r2SCAN+rVV10 run on RbGeBr3 (rubidium germanium bromide) (Pna2_1, no. 33) finished: pressure dependence of the mean index of refraction d⟨n⟩/dP = 137.63 10⁻³ per GPa, maximum stress-optic constant C = 150.18 per TPa, maximum acousto-optic figure of merit M2 for longitudinal waves = 700.29 10⁻¹⁵ s³/kg, maximum n⁷p²/(ρv) for Brillouin scattering = 6817 10⁻⁹ m² s/kg